DFT results

Formula & Case & Functional & Remark & Ground-state Bader charge of O [e] & Bader atomic charge q(O) in the core-hole final state, hole charge counted [e] \\
\hline
aminated monoclinic HfO$_{2}$(001) slab with 3.8 NH$_{2}$ and 3.8 OH per nm², both in bridge sites & surface O atom (bonded to 2 Hf, and to Mo of the adsorbate; accepting an H bond from O; 0.4 Å below the adsorbate-free surface's top heavy atom) beside intact adsorbed MoO2Cl2, adsorption density 0.95 nm⁻² & r2SCAN on r2SCAN+rVV10 geometries & the surface is metastable, as it has a lower form & -1.24 & -0.79 \\